formula & case & method & remark & computed Δ(EC − EV) of the pristine host with the same density n of jellium-compensated electrons [eV] \\
\hline
GaAlAs2 (P-4m2) with S on 1.56% of the As sites (3.4×10²⁰ cm⁻³) & ordered alloy, periodic array of neutral dopants, at the undoped r2SCAN lattice, no spin-orbit coupling & LAK on r2SCAN geometries & the same calculation in HSE06 missed its lab check & -0.002 \\